First-principles data

According to HSE, a substitutional H impurity at the O site (H_{O}) in IGZO [#160] (Wyckoff 3a site, coordinated by 1 Ga and 3 Zn, mean neighbour distance 1.98 Å) has a shortest H–Zn bond length, q = +1 of 1.91 Å and a displacement of H from the lattice site in charge state +1 of 0.37 Å. At the HSE level, H on Se's site in zinc-blende ZnSe [F-43m] shows a shortest H–Zn bond length, q = +1 of 1.81 Å and a displacement of H from the lattice site in charge state +1 of 0.80 Å.